Simulation summary

According to r2SCAN, La3Ti2N6 in I4/mmm, No. 139 has a formation energy from the elements of -1.63 eV per atom.

At the r2SCAN level, FeNbMoO7 in P63 shows a formation energy from the elements of -2.22 eV per atom.

According to r²SCAN+D4, (HClO)(BrClO) in P21 has a formation energy from the elements of -0.10 eV per atom.

At the PBE level, LaAu3Br6 in R-3, No. 148 shows a formation energy from the elements of -0.85 eV per atom.

At the r2SCAN level, chalcopyrite AgAlS2 in I-42d shows a formation energy from the elements of -0.92 eV per atom.

At the r2SCAN level, Ho2ThAsSe2 in Immm, No. 71 shows a formation energy from the elements of -1.86 eV per atom.

At the PBE+D3 level, N2S4O4 in P1, No. 1 shows a formation energy from the elements of -0.29 eV per atom.

At the r2SCAN level, rhombohedral Cr2Se3 shows a formation energy from the elements of -0.83 eV per atom. In experiments on Cr2Se3 (γ), the formation enthalpy is -246.7 kJ/mol, or -0.5114 eV/atom (298.15 K, from Gibbs energy at 453 K and calorimetric entropies, electrochemical cell).

According to rev-vdW-DF2, LiHfPtIn in F-43m, No. 216 has a formation energy from the elements of -0.73 eV per atom.

At the r²SCAN+rVV10 level, CaBi2Te4 in Pnma, No. 62 shows a formation energy from the elements of -0.66 eV per atom.

According to r²SCAN+rVV10, Ti2N2BrF in P-1, No. 2 has a formation energy from the elements of -2.07 eV per atom.

According to r2SCAN, Na3Fe4O8 in P1, No. 1 has a formation energy from the elements of -1.68 eV per atom.

According to r²SCAN+rVV10, CsRbO in P2_1/c, No. 14 has a formation energy from the elements of -1.15 eV per atom.

At the r2SCAN level, ordered Ga2Se2.5S0.5 in P1, No. 1 shows a formation energy from the elements of -0.72 eV per atom.

At the PBE level, Sc4Sb2O in I4/mmm, No. 139 shows a formation energy from the elements of -1.43 eV per atom.

At the r²SCAN+U level, HTB-FeF3 in Cmcm, No. 63 shows a formation energy from the elements of -2.62 eV per atom. In experiments on FeF3 (R-3c), the formation enthalpy is -1020 kJ/mol, or -2.63 eV/atom.

According to r²SCAN+D4, C2NS2Br3 in Cm has a formation energy from the elements of 0.23 eV per atom.

At the r²SCAN+rVV10 level, KBOS in Ima2, No. 46 shows a formation energy from the elements of -1.73 eV per atom.

At the HSE06 level, rhombohedral BiFeO3 in R3c, No. 161 shows a formation energy from the elements of -1.42 eV per atom.

According to PBE, Nb2Ni2RuSi4 in Cmce, No. 64 has a formation energy from the elements of -0.59 eV per atom.

At the r²SCAN+rVV10 level, Tl2HgTe4 in I-42d, No. 122 shows a formation energy from the elements of -0.16 eV per atom.

At the r²SCAN+rVV10 level, Hf5FeTe2 in I4/mcm, No. 140 shows a formation energy from the elements of -0.43 eV per atom.

At the r2SCAN level, Ru2MoSb in I4/mmm, No. 139 shows a formation energy from the elements of 0.10 eV per atom.

At the r²SCAN+U level, ScUF8 in P-4, No. 81 shows a formation energy from the elements of -3.87 eV per atom.